At the r²SCAN+rVV10 with HSE06 band edges level, a film of InGaSb2(100) [P-4m2] [zincblende (110)] on beryllium telluride (110) [F-43m] shows a valence offset (film less substrate) of 0.738 eV and a conduction offset (film less substrate) of -1.53 eV.
According to r²SCAN+rVV10 with HSE06 band edges, a film of Rb2PtS2(011) [Immm] on magnesium cyanamide (01-12) [R-3m] has a valence offset (film less substrate) of 2.09 eV and a conduction offset (film less substrate) of -0.526 eV.
According to r²SCAN+rVV10 with HSE06 band edges, a film of sodium pentasulfide (110) [Pnma] on lanthanum oxide (110) [Ia-3] has a valence offset (film less substrate) of 0.370 eV and a conduction offset (film less substrate) of -1.76 eV.
At the r²SCAN+rVV10 level, tungsten disilicide (001) [I4/mmm] on a sodium fluoride (100) [Fm-3m] substrate (remark: this method failed a lab check: work of separation) shows a work of separation of 0.374 J/m².
At the r²SCAN+rVV10 level, NaMgAs(001) [P4/nmm] on a tungsten diselenide (0001) [P6_3/mmc] substrate shows a work of separation of 0.323 J/m², a shortest distance across of 2.93 Å and an interface dipole of -0.967 eV.
At the r²SCAN+rVV10 level, dimolybdenum nitride (101) [I4_1/amd] on a tantalum pentoxide (110) [C2/c] substrate shows a shortest distance across of 2.06 Å and an interface dipole of 0.328 eV.
At the r²SCAN+rVV10 with HSE06 band edges level, a film of potassium magnesium fluoride (110) [Pm-3m] on copper gallium diselenide (110) [I-42d] shows a valence offset (film less substrate) of -6.12 eV and a conduction offset (film less substrate) of 2.31 eV.
According to r²SCAN+rVV10, magnesium(0001) [P6_3/mmc] on a zirconium dihydride (101) [I4/mmm] substrate has a work of separation of 1.43 J/m², a shortest distance across of 2.10 Å and a contact potential of 0.0231 eV.
At the r²SCAN+rVV10 with HSE06 band edges level, ditungsten carbide (111) [Pbcn] deposited on hafnium oxide (111) [P2_1/c] (remark: this method failed a lab check: a barrier's change between two metals on one substrate) shows an electron barrier of 1.34 eV and a hole barrier of 4.32 eV.
At the r²SCAN level, a-ZrO2 with an AuTc metal gate (remark: a learned potential made the glass) shows a work function of the parted electrode of 4.68 eV and a unrelaxed work of separation of 0.772 J/m².
At the r²SCAN+rVV10 with HSE06 band edges level, Nb3Pt(111) [Pm-3n] deposited on CaAgP(10-10) [P-62m] (remark: this method failed a lab check: a barrier's change between two metals on one substrate) shows an electron barrier of -0.0995 eV and a hole barrier of 0.241 eV.
According to r²SCAN+rVV10, gallium phosphate (10-12) [P3_121] on a barium hexafluorogermanate (01-12) [R-3m] substrate has a work of separation of 1.20 J/m², a shortest distance across of 1.79 Å and an interface dipole of 1.21 eV.
At the HSE06 with r²SCAN's spin-orbit shift level, Bi2Te2Se/molybdenum trioxide bilayer (remark: unreliable, as it has next to no gap) shows a calculated lower sheet's gap of 3.04 eV.
At the r²SCAN level, ScCu2Zn4 in I4/mmm shows a density of 7.24 g/cm³, an energy above competing phases of 17 meV/atom, a cohesive energy of 2.77 eV/atom and a states at Fermi level of 0.32 per eV per atom.
At the r²SCAN+rVV10 with HSE06 band edges level, a film of HZO(10-2) [P2_1] [ferroelectric hafnia (210)] on bismuth niobate (010) [Pnna] shows a valence offset (film less substrate) of -0.388 eV and a conduction offset (film less substrate) of 1.19 eV.
According to r²SCAN+rVV10 with HSE06 band edges, R-3m NaInS2(10-14) on R-3m Bi2Te3(0001) has a valence offset (film less substrate) of -0.617 eV and a conduction offset (film less substrate) of 1.93 eV.
According to r²SCAN+rVV10, zinc sulfide (100) [F-43m] on a Bi2GeO5(110) [Cmc2_1] substrate, lattice match 3 has a work of separation of 0.952 J/m², a shortest distance across of 1.89 Å and an interface dipole of 1.48 eV.
According to r²SCAN+rVV10 with HSE06 band edges, a film of zirconia(001) [P4_2/nmc] on molybdenum ditelluride (0001) [P6_3/mmc], lattice match 2 has a valence offset (film less substrate) of -3.69 eV and a conduction offset (film less substrate) of 0.790 eV.
According to r²SCAN+rVV10, Nb2AlC(0001) [P6_3/mmc] on a strontium metaantimonate (11-20) [P-31m] substrate (remark: this method failed a lab check: work of separation) has a work of separation of 4.48 J/m².
According to r²SCAN with HSE06 band edges, the Sc5Si3/germanium(111) metal-semiconductor junction has an electron barrier of 0.321 eV and a hole barrier of 0.332 eV.
According to r²SCAN+rVV10, lead zirconate (100) [Pbam] on a Bi2OS2(001) [P4/nmm] substrate has a work of separation of 0.497 J/m², a shortest distance across of 2.54 Å and an interface dipole of 0.0378 eV.
According to r²SCAN+rVV10 with HSE06 band edges, a film of titanium disulfide (0001) [P-3m1] on boron suboxide (10-11) [R-3m] has a valence offset (film less substrate) of 0.964 eV and a conduction offset (film less substrate) of -1.23 eV.
According to r²SCAN+rVV10, Fd-3m C(110) on P21/c SrBiO3(10-1) has a shortest distance across of 1.38 Å.
According to r²SCAN+rVV10 with HSE06 band edges, R-3m Bi2Te3(0001) on R-3c Fe2O3(0001) has a valence offset (film less substrate) of 0.697 eV and a conduction offset (film less substrate) of -2.48 eV.